Ba4SiGeO8 (space group Pm) | LAK (remark: doubtful: it includes the strain energy of another functional's geometry) | mixing energy relative to Ba2SiO4 and Ba2GeO4 in the P21/m structure: 6.075 meV/atom